DFT results

r2SCAN with half a core hole run on amorphous ternary oxide containing indium and gallium in a mole ratio of 2 to 1, O atom (neighbours In at 2.04 Å (which has 5 O), In at 2.15 Å (6 O), In at 2.31 Å (6 O)), defect-free, melt-quenched sample 3, broadened by 1 eV, energy scale aligned to the experimental peak of ZnO (remark: not checked against measurements; a learned potential made the glass) finished: cross section at the 1st of 3 maxima in the O K-edge NEXAFS spectrum = 1.24 Mb, O K-edge absorption cross section at the 2nd of 3 peaks = 0.80 Mb, absolute height of the 3rd of 3 oxygen K-edge absorption peaks = 0.79 Mb
r2SCAN with a full core hole run on amorphous In-Ga-Zn-O (In:Ga:Zn = 3:1:2), mean spectrum of 8 random O atoms, defect-free, melt-quenched sample 7, broadened by 1 eV, energy scale aligned to the experimental peak of ZnO (remark: not checked against measurements; a learned potential made the glass) finished: cross section at the 1st of 2 maxima in the O K-edge NEXAFS spectrum = 0.93 Mb, O K-edge absorption cross section at the 2nd of 2 peaks = 0.78 Mb
LAK with a full core hole on r2SCAN geometries run on amorphous ternary oxide containing gallium and zinc in a mole ratio of 1 to 1, O atom (neighbours Ga at 1.80 Å (which has 4 O), Zn at 1.98 Å (4 O), Ga at 2.02 Å (5 O)), defect-free, melt-quenched sample 6, broadened by 1 eV, energy scale aligned to the experimental peak of ZnO (remark: not checked against measurements; a learned potential made the glass) finished: cross section at the 1st of 3 maxima in the O K-edge NEXAFS spectrum = 1.03 Mb, O K-edge absorption cross section at the 2nd of 3 peaks = 0.70 Mb, absolute height of the 3rd of 3 oxygen K-edge absorption peaks = 0.63 Mb
LAK with a full core hole on r2SCAN geometries run on low-density a-InGaZnO₄ model with ρ = 5.24 g·cm⁻³, O atom (neighbours Ga at 1.85 Å (which has 4 O), Zn at 1.95 Å (4 O), In at 2.01 Å (5 O)), defect-free, melt-quenched sample 6, broadened by 1 eV, energy scale aligned to the experimental peak of ZnO (remark: not checked against measurements; a learned potential made the glass) finished: cross section at the 1st of 3 maxima in the O K-edge NEXAFS spectrum = 1.05 Mb, O K-edge absorption cross section at the 2nd of 3 peaks = 1.01 Mb, absolute height of the 3rd of 3 oxygen K-edge absorption peaks = 0.42 Mb